DFT results

Task: estimate the DFT-r2SCAN result for ordered GaP0.8Sb0.2 (No. 160) (pressurized to 3 GPa).
Answer: mean atomic volume 21 Å³ per atom

Q: What does TASK give for Cd2Ga2O5 (R3m)?
A: The calculated Eg^dir is 1.165 eV.

Task: estimate the DFT-PBEsol result for Ba2SrAs2 (No. 164).
Answer: compression modulus 34 GPa

Q: What does DFT-PBEsol give for Y6Pd2LiZn3 (No. 107)?
A: The mean atomic volume is 22 Å³ per atom.

Q: What does DFT-PBEsol give for BaSrMgP2 (No. 36)?
A: The compression modulus is 44 GPa.

Task: estimate the DFT (LDA) result for SnPbSeTe (No. 129).
Answer: maximum zone-centre phonon frequency ω_max of the modelled cell 119.9 cm-1

Task: estimate the M06-SX result for CsS (No. 71).
Answer: calculated Eg^dir 2.759 eV

Q: What does DFT (LDA) give for Mg2TiCd (No. 123) (remark: not the ground state; doubtful)?
A: The mean atomic volume is 19 Å³ per atom.

Task: estimate the DFT-r2SCAN result for Rh3Sn (No. 221) (in the unit cell of Ni3Sn).
Answer: near-Fermi-level density of states (DOS, window half-width ≈ 0.2 eV) 0.682 states/eV per atom, average Fermi velocity 4.560 10⁵ m/s, intraband plasma frequency ωp (isotropic average) 6.021 eV and directionally averaged resistivity–mean free path product 7.663 10⁻¹⁶ Ω m²

Q: What does BEEF-vdW give for Cs2ZnCl4 (No. 139)?
A: The arithmetic mean of the Voigt and Reuss shear moduli is 6.27 GPa, the Young's modulus E in the Hill approximation is 16.43 GPa, the c11 is 21.96 GPa, the c12 is 7.20 GPa and the c13 is 10.82 GPa.

Q: What does revTPSS give for ScRuRh2B (No. 123)?
A: The calculated energy gap is 0.0 eV.

Q: What does DFT-r2SCAN give for CsLiMgO2 (C2/m) (remark: without LO-TO splitting)?
A: The top zone-centre optical mode is 581 cm-1.

Q: What does DFT (LDA) give for Rb2Na2TiSe4 (No. 21)?
A: The calculated energy gap is 1.7 eV.

Task: estimate the DFT-PBEsol result for La2RhPtGa6 (No. 38).
Answer: compression modulus 97 GPa

Q: What does DFT-r2SCAN give for MgSrF2 (R-3m)?
A: The density ρ is 3.278 g cm⁻³, the average distance from each atom to its closest neighbor is 2.312 Å, the lattice constant a is 3.677 Å, the c is 19.46 Å and the ⟨d⟩ from the Mg site to its 6 NNs is 2.256 Å.

Q: What does DFT-r2SCAN give for MgHg3ZnTe5 (No. 160) (-1.2% [11-20] uniaxial strain)?
A: The mean atomic volume is 34 Å³ per atom.

Task: estimate the DFT-r2SCAN result for Ba2AlTaO6 (Fm-3m) (on the lattice of Sr2AlTaO6).
Answer: static relative permittivity 17

Q: What does DFT-PBEsol give for tetragonal scheelite BiVO4 ((001) in-plane biaxial strain of +1%)?
A: The lowest ω_opt(Γ) (< 0 if imaginary) is 63.67 cm-1, the mean clamped-ion dielectric constant is 7.203, the directionally averaged long-wavelength refractive index is 2.684 and the double refraction (ne − no) is -0.215.
When unstrained BiVO4 (phase not stated) is measured, the refractive index is 2.45 (at 670 nm, mean index).

Task: estimate the DFT-r2SCAN result for Ti2W2CN3 (No. 25).
Answer: density ρ 10.61 g cm⁻³, average distance from each atom to its closest neighbor 2.151 Å, lattice constant a 2.784 Å, unit cell dimension b 2.892 Å, c 10.06 Å and ⟨d⟩ from the Ti site to its 6 NNs 2.193 Å

Task: estimate the DFT-r2SCAN result for InB3Sb4 (No. 8).
Answer: lowest ω_opt(Γ) (< 0 if imaginary) 26.92 cm-1

Q: What does DFT-r2SCAN give for SrMg4O5 (No. 12)?
A: The static relative permittivity is 12.

Q: What does DFT-PBEsol give for Ti3VCN (No. 44) (remark: without LO-TO splitting)?
A: The top zone-centre optical mode is 770 cm-1.

Task: estimate the DFT-PBEsol result for VCo5 (Cmmm) (remark: doubtful).
Answer: net spin moment 0.7 μB per atom

Q: What does DFT-r2SCAN give for L12 ScIr3?
A: The near-Fermi-level density of states (DOS, window half-width ≈ 0.2 eV) is 0.978 states/eV per atom and the average Fermi velocity is 4.101 10⁵ m/s.